We ran DFT (r2SCAN) on Ti5Cu3 (P4/mmm) and found that its density of states within about 0.4 eV of the Fermi level is 0.849 states/eV per atom. When a V_Ag (q = 0) center (site 1 of 2) in Ag3 Al1 Au4 (P4/mmm) (32-site supercell) is calculated with AM05, the density of states within about 0.4 eV of the Fermi level is 0.290 states/eV per atom. When a Zr_Nb (q = 0) center in N2 Nb1 Zr1 (P63mc) (32-site supercell) is calculated with WC, the density of states within about 0.4 eV of the Fermi level is 0.368 states/eV per atom. When Al4 Ba2 Ga3 Ge1 (P-4m2) is calculated with DFT (r2SCAN), the density of states within about 0.4 eV of the Fermi level is 0.238 states/eV per atom. When Co3Ni3Si4 (Pmm2) is calculated with r²SCAN+rVV10, the density of states within about 0.4 eV of the Fermi level is 0.548 states/eV per atom, the spin polarisation near the Fermi level is -19.87 % and the largest spin moment on one atom is 1.301 μB. When a V_Fe (q = 0) center (next to 2 Co, 6 Ni and 4 Pt) in Co2 Fe2 Ni3 Pt1 (Pmm2) (32-site supercell) is calculated with r²SCAN+rVV10, the density of states within about 0.4 eV of the Fermi level is 0.684 states/eV per atom, the spin polarisation near the Fermi level is -60.23 %, the net spin moment of the cell is 45.55 μB and the largest spin moment on one atom is 3.243 μB. We ran hybrid DFT (HSE06) on MgZr3Rh4 (R-3m) and found that its density of states within about 0.4 eV of the Fermi level is 0.599 states/eV per atom. When Ni3 Ta1 (P63/mmc) is calculated with r²SCAN+rVV10, the density of states within about 0.4 eV of the Fermi level is 0.485 states/eV per atom. We ran HISS on a B_i (q = 0) center in Cu1 Sr1 (Pnma) (32-site supercell) and found that its density of states within about 0.4 eV of the Fermi level is 0.473 states/eV per atom. When a neutral Y-on-Ir antisite in MgYIr4 (F-43m) (24-atom cell) is calculated with sX-LDA, the density of states within about 0.4 eV of the Fermi level is 0.549 states/eV per atom. We ran rVV10 on a neutral vanadium-on-Mo antisite defect (site 2 of 3) in Mo3 Se3 Te5 V1 (P3m1) (36-site supercell) and found that its density of states within about 0.4 eV of the Fermi level is 0.399 states/eV per atom, its spin polarisation near the Fermi level is -8.10 %, its net spin moment of the cell is 2.727 μB and its largest spin moment on one atom is 0.923 μB. When a V_Pt (q = 0) center (4-fold site) in Ba2 Ge4 Pd1 Pt3 (P-4m2) (30-site supercell) is calculated with hybrid DFT (HSE06), the density of states within about 0.4 eV of the Fermi level is 0.443 states/eV per atom. We ran DFT (LDA) on a neutral Ni vacancy (site 1 of 4) in Ca3LaNi8 (R3m) (36-atom cell) and found that its density of states within about 0.4 eV of the Fermi level is 0.779 states/eV per atom. We ran DFT (LDA) on In1 Mg1 Sc2 (C2/m) and found that its density of states within about 0.4 eV of the Fermi level is 0.909 states/eV per atom. We ran DFT (r2SCAN) on a neutral Sn vacancy (site 1 of 3) in Ca2IrSn8 (P4/mmm) (33-atom cell) and found that its density of states within about 0.4 eV of the Fermi level is 0.394 states/eV per atom. When C2 Nb1 Ta1 (P-6m2) is calculated with mBEEF (remark: doubtful), the density of states within about 0.4 eV of the Fermi level is 0.371 states/eV per atom. We ran hybrid DFT (HSE06) on a Si_Sb center in C1 Hf2 Sb1 (R-3m) (1/7 substitution) and found that its density of states within about 0.4 eV of the Fermi level is 0.422 states/eV per atom. We ran vdW-DF2 on Co1 N2 Ti6 Zn5 (Imma) (distant dopant pair) and found that its density of states within about 0.4 eV of the Fermi level is 0.783 states/eV per atom. When ZrTi2Fe3 (P4/mmm) is calculated with DFT (PBEsol), the density of states within about 0.4 eV of the Fermi level is 0.582 states/eV per atom. We ran DFT (PBEsol) on a Cu_Ni center (next to 8 Ni and 4 Ti) in Ge1 Ni6 Ti1 (P4/mmm) (1/24 substitution) and found that its density of states within about 0.4 eV of the Fermi level is 0.477 states/eV per atom. We ran rVV10 on a Br_Cl center in Ba1 Bi4 Cl2 O6 (I4/mmm) (1/4 substitution) and found that its density of states within about 0.4 eV of the Fermi level is 0.199 states/eV per atom. We ran vdW-DF2 on a Ni_Fe center in Fe1 Pt1 Sc2 (Fm-3m) (1/8 substitution) (remark: doubtful: the run may have ended in a false, metastable or unconverged electronic or spin state) and found that its density of states within about 0.4 eV of the Fermi level is 0.734 states/eV per atom, its spin polarisation near the Fermi level is -10.94 %, its net spin moment of the cell is 3.449 μB and its largest spin moment on one atom is 1.031 μB. We ran HSE12s on Mg3Si2 (P4/mbm) and found that its density of states within about 0.4 eV of the Fermi level is 0.250 states/eV per atom. When Ni2 O5 P1 (Fddd) is calculated with TM, the density of states within about 0.4 eV of the Fermi level is 0.209 states/eV per atom and the largest spin moment on one atom is 1.315 μB.